{"compound": "ε-silver vanadium oxide", "method": "r2SCAN+rVV10", "enthalpy of formation [eV atom⁻¹]": -2.15}
{"compound": "Sr2MnP2", "space_group": "P4/nmm", "method": "r2SCAN meta-GGA", "enthalpy of formation [eV atom⁻¹]": -1.05}
{"compound": "WSeF4", "space_group": "I4mm", "method": "r2SCAN+D4", "enthalpy of formation [eV atom⁻¹]": -2.25}
{"compound": "calcium hydrogen difluoride", "space_group": "Fddd", "method": "DFT (PBE)", "enthalpy of formation [eV atom⁻¹]": -2.62}